monoclinic Au1 C1 La4 (space group C2/c) by r²SCAN => main component Vzz of the EFG tensor at Au -11.3 ×10²¹ V/m², Au-site field-gradient asymmetry parameter 0.90, Au quadrupolar coupling magnitude 150 MHz, Au NQR frequency ν_NQR (highest line) 84.6 MHz